DFT results

Compound; Symmetry; System; Theory; Energy difference ΔE with respect to the unstrained lattice [meV atom⁻¹]; Mean in-plane normal stress in the tension-positive convention [GPa]
Na2H3CO4F; P21/m, No. 11; (010) plane strained biaxially by +1%; r2SCAN meta-GGA; 0.436; 1.138
SnSiGe2; P31m, No. 157; (0001) plane strained biaxially by +3%; GFN1-xTB (tight binding); 15.56; 3.189